DFT results

According to r²SCAN, a Ga atom (with a share of the trapped electrons; neighbours O at 1.90, 1.92 and 1.96 Å; nearest metal In at 2.70 Å; 2.69 Å from the defect) at interstitial H (charge -1; as a hydroxyl; nearest metals Zn at 2.4 Å, Zn at 2.4 Å, Ga at 2.7 Å, In at 3.0 Å and Zn at 3.4 Å) in underdense amorphous InGaZnO4 of density 5.24 g/cm³ (remark: such values missed their lab check; a learned potential made the glass; metals trap two of the electrons, and in HSE06 such forms are almost never as stable as charge +1; includes a lasting rearrangement of the glass) has a gallium-71 quadrupolar coupling C_Q of 17.6 MHz and an asymmetry η_Q of the quadrupole coupling tensor of 0.75.